Crystal & System & Method & Remark & Position of the 0/-1 charge transition level relative to the valence-band maximum of 4H-SiC [eV] & Position of the 0/-2 charge transition level relative to the valence-band maximum of 4H-SiC [eV] \\
\hline
N on Si's site with added H near the interface of nitrided SiO2 on 4H-SiC(11-20) & interface 1, 2.3 Å inside the 4H-SiC & TASK & one site in one model; one charge is only metastable; the passivant doesn't stay bonded at the defect; includes a wider rearrangement of the stack; the same calculation in HSE06 missed its lab check & 5.43 & 3.99 \\